Compound, Space group, Case, Method, Result
Al2B3N5, "Cm, no. 8", -, DFT-PBEsol, lattice constant a 9.085 Å; lattice constant b 2.751 Å; lattice constant c 6.859 Å; β of the conventional cell 118.1 °
In3Al2As4Sb, Cm, -, DFT-PBEsol, lattice constant a 14.09 Å; lattice constant b 4.253 Å; lattice constant c 10.37 Å; density 5.030 g/cm³; mean distance to the nearest neighbour 2.548 Å; β of the conventional cell 119.4 °
RbOs2O6, I41/amd, "Ru substituting for Os, 1 in 8", DFT-PBEsol, lattice constant a 7.167 Å; lattice constant c 10.13 Å; mean distance from the doped site to its 6 nearest neighbours 1.921 Å; change in volume per atom -0.354 %
In2GaAl3Sb6, "Cm, no. 8", "Te substitutional on Sb (site 3 of 6), with 16.7% tellurium", DFT-r2SCAN, lattice constant a 14.98 Å; lattice constant b 4.470 Å; lattice constant c 12.75 Å; mean distance from the doped site to its 4 nearest neighbours 2.863 Å; change in volume per atom 2.351 %